Calculated properties

Crystal; Space group; Case; Method; Remark; Result
Sc4Hf3O12; P-1, No. 2; antimony at the hafnium position; r2SCAN, against HSE06's band edges; -; "defect's donor level, below the conduction-band bottom 2.53 eV; defect's acceptor level, above the valence-band top 3.49 eV; defect's deepest level, from the nearer band edge 2.53 eV"
Bi3Al5O12; Ia-3d, No. 230; iron at the aluminum position; r2SCAN, against HSE06's band edges; -; "defect's donor level, below the conduction-band bottom 4.07 eV; defect's acceptor level, above the valence-band top 2.78 eV; defect's deepest level, from the nearer band edge 1.58 eV"
ZnBeGe2N4; I-4, No. 82; molybdenum at the germanium position; r2SCAN, against HSE06's band edges; -; "defect's donor level, below the conduction-band bottom 1.61 eV; defect's deepest level, from the nearer band edge 1.61 eV"
orthorhombic LaScO3; Pnma, No. 62; magnesium at the scandium position; r2SCAN, against HSE06's band edges; -; "defect's donor level, below the conduction-band bottom 5.29 eV; defect's deepest level, from the nearer band edge 0.66 eV; defect's acceptor level, above the valence-band top 0.66 eV"
Cu2HgSiTeS3; Cm, No. 8; sodium interstitial; r2SCAN, against HSE06's band edges; -; "defect's donor level, below the conduction-band bottom 0.04 eV; defect's acceptor level, above the valence-band top 1.16 eV; defect's deepest level, from the nearer band edge 0.04 eV"
polar orthorhombic ZrO2; -; yttrium at the zirconium position; r2SCAN, against HSE06's band edges; -; "defect's donor level, below the conduction-band bottom 4.82 eV; defect's acceptor level, above the valence-band top 0.73 eV; defect's deepest level, from the nearer band edge 0.73 eV"
Sn5W8O22; P6_3/m, No. 176; gallium at the tin position; r2SCAN, against HSE06's band edges; -; "defect's donor level, below the conduction-band bottom 1.10 eV; defect's acceptor level, above the valence-band top 1.32 eV; defect's deepest level, from the nearer band edge 1.10 eV; peak of the defect's emission 0.37 eV; defect's classical barrier to capture 0.04 eV"
MgZnS2; P-4m2; interstitial Ni; r2SCAN, against HSE06's band edges; -; "defect's donor level, below the conduction-band bottom 1.66 eV; defect's deepest level, from the nearer band edge 1.66 eV"
ZrTaN3; Pnma, No. 62; arsenic at the zirconium position; r2SCAN, against HSE06's band edges; -; "defect's donor level, below the conduction-band bottom 0.09 eV; defect's acceptor level, above the valence-band top 0.38 eV; defect's deepest level, from the nearer band edge 0.09 eV"
ordered Hf0.75Ti0.25O2; I-42m, No. 121; yttrium at the hafnium position; r2SCAN, against HSE06's band edges; -; "defect's donor level, below the conduction-band bottom 4.50 eV; defect's acceptor level, above the valence-band top 0.65 eV; defect's deepest level, from the nearer band edge 0.65 eV; peak of the defect's emission 3.37 eV; defect's classical barrier to capture 2.38 eV"
Ti3SnO8; Immm, No. 71; iron at the tin position; r2SCAN, against HSE06's band edges; -; "defect's donor level, below the conduction-band bottom 2.34 eV; defect's acceptor level, above the valence-band top 1.19 eV; defect's deepest level, from the nearer band edge 1.19 eV"
K2NiF4-type Ca2SiO4; I4/mmm, No. 139; phosphorus interstitial; r2SCAN, against HSE06's band edges; -; "defect's donor level, below the conduction-band bottom 3.59 eV; defect's acceptor level, above the valence-band top 3.07 eV; defect's deepest level, from the nearer band edge 3.05 eV"
YSc3O6; P2_1/m, No. 11; titanium at the scandium position; r2SCAN, against HSE06's band edges; -; "defect's donor level, below the conduction-band bottom 1.20 eV; defect's deepest level, from the nearer band edge 1.20 eV"
orthorhombic Ta3N5; -; silicon interstitial; a hydrogen-like model (on r2SCAN's band mass); a hydrogen-like estimate; defect's donor level, below the conduction-band bottom 0.00 eV
TaNbO4; C2/m; interstitial Br; r2SCAN, against HSE06's band edges; -; "defect's donor level, below the conduction-band bottom 0.68 eV; defect's acceptor level, above the valence-band top 0.31 eV; defect's deepest level, from the nearer band edge 0.31 eV"
A-type Dy2O3; -; hydrogen interstitial; r2SCAN, against HSE06's band edges; 4f levels left out; "defect's donor level, below the conduction-band bottom 2.42 eV; defect's deepest level, from the nearer band edge 2.42 eV; defect's acceptor level, above the valence-band top 3.33 eV; formation energy of interstitial H⁺ at the valence-band top, from H2 gas -1.31 eV"